Calculated properties

[GGA-PBEsol] Cs3WO3F3 (R3): mean electronic relative permittivity = 2.770, long-wavelength refractive index (mean over directions) = 1.664, birefringence (extraordinary less ordinary index) = -0.063
[r2SCAN+D3(BJ)-ATM] Al4SiO8 (C2/m): mean electronic relative permittivity = 2.907, long-wavelength refractive index (mean over directions) = 1.705; vs observed: Al4SiO8 (2:1 mullite, Pbam): refractive index 1.66 (approximate average index)
[r2SCAN+D4] Na2LaBiS4 (P2/m): mean electronic relative permittivity = 5.969, long-wavelength refractive index (mean over directions) = 2.443
[r2SCAN+D4] Ca2CdZn2Te5 (I-4m2): mean electronic relative permittivity = 5.994, long-wavelength refractive index (mean over directions) = 2.448
[DFT-LDA] Cs2PbCl3I (I4mm) (remark: doubtful): mean electronic relative permittivity = 3.485, long-wavelength refractive index (mean over directions) = 1.867
[GGA-PBEsol] KRb2YI6 (R-3): mean electronic relative permittivity = 3.280, long-wavelength refractive index (mean over directions) = 1.811, birefringence (extraordinary less ordinary index) = 0.038
[r²SCAN] potassium hexafluorotantalate (Fm-3m), fixed TlTaF6 cell: mean electronic relative permittivity = 1.610, long-wavelength refractive index (mean over directions) = 1.269, birefringence (extraordinary less ordinary index) = 0.000
[r²SCAN] ZnHfO3 (R-3): mean electronic relative permittivity = 4.328, long-wavelength refractive index (mean over directions) = 2.080, birefringence (extraordinary less ordinary index) = -0.121
[r2SCAN+D3(BJ)-ATM] Ir4P4Te3S (R3): mean electronic relative permittivity = 15.48, long-wavelength refractive index (mean over directions) = 3.934
[r²SCAN] Mo3WO12 (Cm), (001) biaxial strain, ε = +2.4%: mean electronic relative permittivity = 5.003, long-wavelength refractive index (mean over directions) = 2.237
[r2SCAN+D3(BJ)] FrCsKLaI6 (F-43m): mean electronic relative permittivity = 3.058, long-wavelength refractive index (mean over directions) = 1.749, birefringence (extraordinary less ordinary index) = 0.000
[GGA-PBEsol] Ca6HfSe8 (Fm-3m): mean electronic relative permittivity = 6.042, long-wavelength refractive index (mean over directions) = 2.458, birefringence (extraordinary less ordinary index) = 0.000
[GGA-PBEsol] ZnSe (R3m) (remark: doubtful): mean electronic relative permittivity = 7.293, long-wavelength refractive index (mean over directions) = 2.700; vs observed: ZnSe (F-43m): electronic permittivity 6; ZnSe (zincblende, F-43m): refractive index 2.43 (at 1400 nm, 300 K)
[AK13] NaCaP (P4/nmm): mean electronic relative permittivity = 4.292, long-wavelength refractive index (mean over directions) = 2.072
[GGA-PBEsol] CsKAuP (P21/m) (remark: doubtful): mean electronic relative permittivity = 7.292, long-wavelength refractive index (mean over directions) = 2.700
[r2SCAN+D3(BJ)] AgGaSiSe4 (I-4): mean electronic relative permittivity = 6.540, long-wavelength refractive index (mean over directions) = 2.557, birefringence (extraordinary less ordinary index) = -0.007
[GGA-PBEsol] Cd6ZnS7 (R3m) (remark: doubtful): mean electronic relative permittivity = 6.407, mean lattice thermal conductivity at 300 K = 8.111 W/(m K), lattice thermal conductivity across the c axis at 300 K = 8.127 W/(m K), lattice thermal conductivity along the c axis at 300 K = 8.080 W/(m K), mean lattice thermal conductivity at 300 K with a single isotope of each element = 8.410 W/(m K), long-wavelength refractive index (mean over directions) = 2.531
[r2SCAN+D3(BJ)-ATM] BeZnS2 (Cm): mean electronic relative permittivity = 5.219, long-wavelength refractive index (mean over directions) = 2.284
[r2SCAN+D3(BJ)-ATM] Zn2TaN3 (Cmc21): mean electronic relative permittivity = 6.361, long-wavelength refractive index (mean over directions) = 2.522
[GGA-PBEsol] Cu2MgSiSeSTe2 (Cm) (remark: doubtful): mean electronic relative permittivity = 9.628, long-wavelength refractive index (mean over directions) = 3.103
[r²SCAN] ScInO3 (Pmn21): mean electronic relative permittivity = 5.023, long-wavelength refractive index (mean over directions) = 2.241
[r²SCAN] NaIn2ClBr2 (I4/mmm): mean electronic relative permittivity = 4.665, long-wavelength refractive index (mean over directions) = 2.160
[GGA-PBEsol] Na2CuGaF6 (C2/m): mean electronic relative permittivity = 2.182, long-wavelength refractive index (mean over directions) = 1.477, lowest optical phonon at the zone centre (negative if imaginary) = 18.28 cm⁻¹
[GGA-PBEsol] KTlS3 (Cmc21) (remark: doubtful): mean electronic relative permittivity = 7.757, long-wavelength refractive index (mean over directions) = 2.785
[r²SCAN] Rb2TaNbO6 (Imm2), fixed K2TaNbO6 cell: mean electronic relative permittivity = 5.135, long-wavelength refractive index (mean over directions) = 2.266
[r²SCAN] FrAgCu2Se2 (C2/m): mean electronic relative permittivity = 4.764, long-wavelength refractive index (mean over directions) = 2.183
[GGA-PBEsol] Y3TaS7 (Cmcm) (remark: doubtful): mean electronic relative permittivity = 11.00, long-wavelength refractive index (mean over directions) = 3.317
[SOGGA] RbHgInF6 (P312), on the lattice of RbHgScF6: mean electronic relative permittivity = 2.248, long-wavelength refractive index (mean over directions) = 1.499, birefringence (extraordinary less ordinary index) = -0.105
[GGA-PBEsol] K2CaSn2S4 (C2/m), (100) biaxial strain, ε = +2.4% (remark: doubtful): mean electronic relative permittivity = 5.762, long-wavelength refractive index (mean over directions) = 2.400
[r2SCAN+D3(BJ)-ATM] Cs6OTe2 (P-3m1): mean electronic relative permittivity = 4.080, long-wavelength refractive index (mean over directions) = 2.020, birefringence (extraordinary less ordinary index) = 0.009
[AM05] NaK3Br4 (Cmmm): mean electronic relative permittivity = 2.617, long-wavelength refractive index (mean over directions) = 1.618
[GGA-PBEsol] lead titanate (Imma): mean electronic relative permittivity = 7.915, long-wavelength refractive index (mean over directions) = 2.813; vs observed: PbTiO3 (P4mm): electronic permittivity 6.25, refractive index 2.6977 (at 589 nm)